When the recoil ejection of Al from the surface of initially clean Al(110) with 6.7 O atoms added per nm² (0 K, 0.90 nm² cell, Al kicked outward along the normal, 7 Al-Al and 4 Al-O bonds to the surface, 1.75 Å below the topmost atom) is calculated with r2SCAN molecular dynamics (remark: not checked against measurements), the estimated kinetic energy remaining in the outward motion of Al once free of the surface, given a recoil of 8.683 eV is 0.48 eV, the estimated kinetic energy remaining in the outward motion of Al once free of the surface, given a recoil of 8.885 eV is 0.64 eV and the estimated kinetic energy remaining in the outward motion of Al once free of the surface, given a recoil of 12.91 eV is 4.24 eV.